First-principles data

DFT (r2SCAN) predicts that an In atom (bonded to 5 O; 3.95 Å from the defect) at an O vacancy (charge 0; the missing O was bonded to 1 In, 1 Ga and 1 Zn; nearest metals In at 1.7 Å, Ga at 1.7 Å, Zn at 2.4 Å, Ga at 3.0 Å and Zn at 3.7 Å) in low-density amorphous structure of InGaZnO4 at 4.75 grams per cubic centimetre (remark: not checked against measurements; a learned potential made the glass; with the core hole its sign may differ) has an In 1s XPS binding energy shift (initial-state approximation) referenced to the mean of all In sites in the defect-free film of 0.07 eV and a ΔEB(In 1s, initial state) with respect to the same site in the defect-free cell of -0.12 eV.